Calculations on monoclinic SnZrS4 in P2/m with PET-OMAD-S+D3(BJ) (machine-learned potential) yield a shear modulus (VRH average) of 25.75 GPa, a VRH-averaged elastic modulus E of 64.34 GPa and an isotropic Poisson ratio (VRH) of 0.249.
With r2SCAN, we obtain for a sheet of ZrSe2 an electron affinity χ of 5.15 eV.
Calculations on tetragonal PbTiSr2O6 in P4/mmm (on the lattice of Ba2TiPbO6) with PBE yield a mean distance to the closest neighbouring atom of 2.190 Å and an average Sr-site bond length (12 nearest neighbors) of 2.962 Å.
With PBEsol, we obtain for KBSi2O6 in P212121 (+3% uniaxial strain along [001]) an electron effective mass of 0.52 m₀.